First-principles data

Compound & Space group & Case & Functional & Remark & Result & measured \\
\hline
ScIn3 & - & (111) film, about 13 Å thick & GGA-PBEsol & - & electron work function 4.12 eV & - \\
Tl$_{2}$O & - & $\mathrm{v_{Tl}}^{0}$ in a sheet, 36-atom cell, O-rich & LDA & doubtful: it includes the strain energy of another functional's geometry & E$_{form}$ 0.49 eV & - \\
SnHgSe2 & Cm & sheet, 2 layers & r2SCAN+D3(BJ) & doubtful & VBM depth below vacuum 5.66 eV & - \\
α-Ga & - & (0 1 0) slab, 7.6 Å film & LDA & doubtful: it includes the strain energy of another functional's geometry & surface energy 1.05 J/m^2 & Ga (Cmce): mean surface energy 0.767 J/m² (283 to 293 K) \\
ZrN & #194 & (10$\bar{1}$0) slab, 8.2 Å film & GGA-PBEsol & - & surface energy 1.77 J/m^2 & - \\
C49 HfSi2 & Cmcm & (001) surface, 9.1 Å film & GGA-PBE & - & electron work function 4.32 eV & HfSi2 (Cmcm): work function 4.51 eV (298 K) \\
CoPtGeSi & #4 & - & PET-OMat-S (machine-learned potential) & - & min. optical phonon freq. at Γ (imag. as negative) 68.04 cm^-1 & - \\
Li$_{2}$CaSiO$_{4}$ & #121 & (1 0 0) slab, 10.1 Å film & HSE06@PBE & doubtful: the cell may not be fully relaxed & EA 2.56 eV & - \\
In$_{2}$NP & #26 & (1 1 0) slab, 13.3 Å film & WC & doubtful: it includes the strain energy of another functional's geometry & surface energy 0.72 J/m^2 & - \\
SiGe$_{2}$S$_{6}$ & #5 & - & GGA-PBE & doubtful: it includes the strain energy of another functional's geometry & mixing enthalpy with respect to P3221 SiS$_{2}$ and P3221 GeS$_{2}$ -2.620 meV atom⁻¹ & - \\
VTaO$_{4}$ & #31 & - & LDA & - & average DOS within approximately ±0.4 eV of the Fermi level 0.419 states/eV per atom; near-E$_{F}$ spin polarization 60.81 %; maximum local spin moment 1.252 Bohr magnetons & - \\
TaAs & #109 & (1 0 0) slab, 6.9 Å film & GGA-PBEsol & - & surface energy 2.49 J/m^2 & - \\
PbSb$_{2}$Te$_{4}$ & #166 & - & rev-vdW-DF2 & - & atomic volume 33.2 Å^3/atom & - \\
ordered GeS$_{0.5}$Se$_{0.5}$ & #26 & - & LDA & - & hole effective mass m$_{h}$* harmonically averaged over directions 0.433 mₑ & - \\
SrAgSF & #129 & (1 0 0) slab, 8.1 Å film & PBEsol+D3(BJ) & - & computed minimum direct energy gap 0.913 eV & - \\
BaAg$_{2}$TiS$_{4}$ & #23 & (0 1 0) slab, 3.5 Å film & r²SCAN & - & EA 4.01 eV & - \\
TaS$_{2}$ & - & $\mathrm{v_{Ta}}^{0}$ in a sheet, 36-atom cell, Ta-rich & GGA-PBEsol & - & E$_{form}$ 6.21 eV & - \\
MgB$_{2}$TiO$_{6}$ & #148 & - & GGA-PBEsol & - & orientationally averaged electronic relative permittivity ε$_{r}$,∞ 4.304; static refractive index n(0) averaged over directions 2.075 & - \\
RuCuAl$_{4}$ & #97 & (1 0 0) slab, 5.9 Å film & LDA & doubtful: it includes the strain energy of another functional's geometry & surface energy 2.03 J/m^2 & - \\
ordered AlP$_{0.75}$Sb$_{0.25}$ & #160 & $\mathrm{C_{P}}$ (site 1 of 3), 1 in 12 & GGA-PBEsol & - & unit-cell parameter a 3.907 Å; cell length c 39.24 Å; avg. dopant–NN distance (4 neighbors) 2.031 Å; change in average atomic volume -3.592 % & - \\
ordered V$_{2}$Mo$_{0.5}$W$_{0.5}$O$_{8}$ & #5 & - & r²SCAN & - & W–neighbour distance averaged over the 5 closest atoms 1.861 Å; Mo–neighbour distance averaged over the 5 closest atoms 1.849 Å & - \\
GeSnO4 & Cmmm & Bi substituting for Ge, 1 in 4 & PET-OMat-S (machine-learned potential) & - & energy of substitution 2.59 eV & - \\
NbMoN$_{2}$ & #187 & (11$\bar{2}$0) slab, 7.3 Å film & GGA-PBEsol & - & average distance from each atom to its closest neighbor 2.077 Å; height difference between the highest and lowest nuclei in the film 5.833 Å; closest atom–atom distance 2.013 Å & - \\
BiSbI6 & R3 & sheet, 2 layers & PET-OMat-S+D3(BJ) (machine-learned potential) & - & cleavage energy E$_{cl}$ 0.21 J/m^2 & - \\
Ba2PtH6 & Cmce & (110) surface, 8.2 Å film & HSE06 & - & VBM depth below vacuum 4.36 eV & - \\
L12 Cu$_{3}$Au & - & (1 1 1) slab, 6.4 Å film & r²SCAN & - & surface energy 1.32 J/m^2 & - \\
NbSi$_{3}$C$_{4}$ & #160 & (11$\bar{2}$0) slab, 7.8 Å film & GGA-PBEsol & - & electron work function 4.39 eV & - \\
TiWNi$_{4}$ & #12 & (1 0 0) slab, 11.7 Å film & WC & - & electron work function 4.34 eV & - \\
PbMgSe$_{2}$ & #166 & (11$\bar{2}$0) slab, 4.1 Å film & WC & - & EA 3.09 eV & - \\
MnNiP & #62 & (0 1 0) slab, 6.9 Å film & GGA-PBE & - & total magnetic moment per atom 1.04 μ_B/atom & - \\
LaPd3Pt2 & P6/mmm & - & PET-OMat-S (machine-learned potential) & - & compression modulus 139 GPa & - \\
B4 MgSe & - & - & WC & - & computed energy band gap 2.50 eV & MgSe (zincblende, F-43m): band gap 4.0 eV \\